formula  symmetry  case  method  median phonon MFP for thermal transport [nm]  median phonon group velocity (heat-carrying modes) [km/s]  median phonon scattering time for heat-carrying modes [ps]
TcO2  P21/c  300 K  DFT (r2SCAN)  82  3.9  17
AlIn3O6  R-3  600 K  DFT (r2SCAN)  54  3.3  13
GeS  P3m1  at 600 K  r2SCAN+rVV10  13  2.4  4.5
α-Al  -  300 K  DFT (r2SCAN)  13  3.5  3.0
chalcocyanite (CuSO4)  -  600 K  DFT (r2SCAN)  4.2  2.7  1.5
NpCu2Tl2S4  C2/m  300 K  DFT (r2SCAN)  4.3  1.3  4.6
YAgGe  F-43m  at 300 K  DFT (r2SCAN)  88  2.3  30
AlGaMnSe4  I-4  300 K  r2SCAN+rVV10  83  2.0  35
MgBa2Sb2  Ibam  600 K  r2SCAN+rVV10  8.9  1.6  4.8
NiMnO3H  Cmc21  600 K  r2SCAN+U  16  3.6  4.0
GaLaOS2  Pca21  600 K  DFT (r2SCAN)  19  2.4  7.5
rhombohedral YOF  R-3m  600 K  DFT (r2SCAN)  8.3  3.5  2.3
BaSrTeSe  R3m  at 300 K  r2SCAN+rVV10  28  1.7  14
NbScMg2O6  R3  600 K  DFT (r2SCAN)  20  4.3  3.8
α-Zn3(PO4)2  C2/c  at 300 K  DFT (r2SCAN)  19  2.1  7.9
MgNiMn3O8  R-3m  at 300 K  r2SCAN+U  64  4.3  12
Cs2Pt3Se4  Fmmm  at 300 K  r2SCAN+rVV10  16  1.3  12
Sr2PtRuO6  C2/m  at 600 K  DFT (r2SCAN)  18  3.0  5.6
IrNiF6  R-3  300 K  r2SCAN+U  32  2.8  12
ZrLi2TeO6  R3  300 K  DFT (r2SCAN)  30  4.1  6.2
Co2ZnCaF8  Cmmm  300 K  r2SCAN+U  7.8  2.8  2.6
AlMnSi  I4mm  600 K  DFT (r2SCAN)  12  4.5  2.9
ScO2  C2/m  at 600 K  DFT (r2SCAN)  10  4.4  2.3
GeRuTe  P21/c  600 K  DFT (r2SCAN)  28  2.7  9.3